DFT results

Formula & Case & Theory & Remark & Shortest bond from adsorbate Mo to surface Mo [Å] & Minimum bond length from adsorbed-species carbon to surface molybdenum [Å] & Minimum bond length from adsorbed-species hydrogen to surface molybdenum [Å] & Longest C–C bond in the adsorbed species [Å] & Maximum Mo–C bond distance in the adsorbate [Å] & Maximum Mo–H bond distance in the adsorbate [Å] \\
\hline
MoH2(EtCp)2 adsorbed on Mo(110) precovered with 9.1 CO per nm² & cell cross-section 1.75 nm^2 & rev-vdW-DF2 & an adsorbate's ring lies on the surface, and has nearly left its metal; an adsorbed state may be short-lived & 2.73 & 2.20 & 1.93 & 1.53 & 2.55 & 2.07 \\